We ran rVV10 on monoclinic C8H10Se4 (space group P21) (remark: without LO-TO splitting) and found that its top zone-centre optical mode is 3063 cm⁻¹. We ran PET-OMat-S (machine-learned potential) on tetragonal Fe8Cd (space group I4/mmm) (remark: without LO-TO splitting) and found that its top zone-centre optical mode is 307 cm⁻¹. We ran MACE-MPA-0+D3(BJ) (machine-learned potential) on monoclinic Cd3Mg3S4Se2 (space group C2/m) (remark: without LO-TO splitting) and found that its top zone-centre optical mode is 282 cm⁻¹. We ran DFT (PBEsol) on Sr4BaS5 (space group I4/mmm) (remark: without LO-TO splitting) and found that its top zone-centre optical mode is 262 cm⁻¹. When rhombohedral Mg4Hg3Se3Te4 (space group R3m) is calculated with PET-OMAD-S (machine-learned potential) (remark: without LO-TO splitting), the top zone-centre optical mode is 278 cm⁻¹. When orthorhombic HgZnSeTe (space group Pmn21) is calculated with PET-OMAD-S (machine-learned potential) (remark: without LO-TO splitting), the top zone-centre optical mode is 204 cm⁻¹. When tetragonal SrBaSb (space group I4/mmm) is calculated with PET-MAD-S 1.6 (machine-learned potential) (remark: without LO-TO splitting), the top zone-centre optical mode is 126 cm⁻¹. When hexagonal CsRbNiC2 (space group P-6m2) is calculated with HISS+SOC (remark: without LO-TO splitting), the top zone-centre optical mode is 1904 cm⁻¹. When tetragonal GeSc2Te4 (space group I-4m2) is calculated with optB88-vdW (remark: without LO-TO splitting), the top zone-centre optical mode is 212 cm⁻¹. We ran SevenNet-l3i5 (machine-learned potential) on tetragonal Ag7Cu (space group I4/mmm) (remark: without LO-TO splitting) and found that its top zone-centre optical mode is 164 cm⁻¹. When hexagonal LaGdNi4Ga2 (space group P-6m2) is calculated with PET-OMat-S (machine-learned potential) (remark: without LO-TO splitting), the top zone-centre optical mode is 238 cm⁻¹. When cubic CsBaP (space group F-43m) is calculated with DFT (PBEsol) (remark: without LO-TO splitting), the top zone-centre optical mode is 166 cm⁻¹. We ran PET-OMat-S (machine-learned potential) on Mg6Cd2Zn4Te3Se9 (space group Pm) (remark: without LO-TO splitting) and found that its top zone-centre optical mode is 310 cm⁻¹. We ran SevenNet-l3i5 (machine-learned potential) on orthorhombic Pt5Cu7 (space group Cmmm) (remark: without LO-TO splitting) and found that its top zone-centre optical mode is 203 cm⁻¹. When orthorhombic LiCuN (space group Pmn21) is calculated with SevenNet-0 (machine-learned potential) (remark: doubtful: it relaxed to a cell whose proportions differ from the given one's by over 8%; without LO-TO splitting), the top zone-centre optical mode is 463 cm⁻¹. We ran N12 on rhombohedral potassium antimony hexafluoride (KSbF6) (space group R-3) (in the KUF6 lattice) (remark: without LO-TO splitting) and found that its top zone-centre optical mode is 649 cm⁻¹.